First-principles data

With DFT-r2SCAN, we obtain for tetragonal Sr₂ZnMoO₆ (space group #87) a r2SCAN work of adhesion to Pd(001) of 0.95 J/m², a r²SCAN-calculated excess energy per unit area of the interface with Pd(001) of 1.73 J/m² and a r2SCAN wetting ratio with Pd(001) of 0.27.